Simulation summary

Within r2SCAN, an O vacancy with added NH near the interface of amorphous SiO2 on amorphous InGaZnO4 (1.2 Å into the amorphous InGaZnO4 from interface 2) (remark: one site in one model; one charge is only metastable; the glass itself may hold the carrier; the same calculation in HSE06 missed its lab check) is found to have an E_t − E_v (+1/0), a-InGaZnO4 of -0.44 eV.

vacant O site near the boundary between non-crystalline Al2O3 and non-crystalline InGaZnO4 (0.7 Å into the amorphous InGaZnO4 from interface 2) was studied in r2SCAN (remark: one site in one model; one charge is only metastable; the glass itself may hold the carrier; a lower structure may be missing; the same calculation in HSE06 missed its lab check), where its E_t − E_v (+2/0), a-InGaZnO4 equals 2.09 eV.